Calculated properties

Q: What does r²SCAN+rVV10 give for the (101) surface plane of SrNi$_{2}$Ge$_{2}$ (space group I4/mmm) (t$_{film}$ = 15.3 Å)?
A: The E$_{surf}$ is 1.26 J/m^2.

Q: What does DFT-r2SCAN give for the (100) surface plane of YCu$_{2}$Zn (space group Pnma) (t$_{film}$ = 6.8 Å)?
A: The E$_{surf}$ is 1.48 J/m^2.

Q: What does rMS-RPBEl give for the (10-10) surface of Zr3RuRh2 (space group P-3m1) (4.0 Å film) (remark: doubtful: it includes the strain energy of another functional's geometry)?
A: The E$_{surf}$ is 1.89 J/m^2.

Q: What does DFT (LDA) give for the (010) surface plane of Pb$_{4}$SnS$_{5}$ (space group C2/m) (t$_{film}$ = 6.2 Å) (remark: doubtful: it includes the strain energy of another functional's geometry)?
A: The E$_{surf}$ is 0.67 J/m^2.